Simulation summary

MgCr2C (P63/mmc) was studied in GGA-PBEsol, where its shear modulus equals 104 GPa and its Young's modulus equals 248 GPa.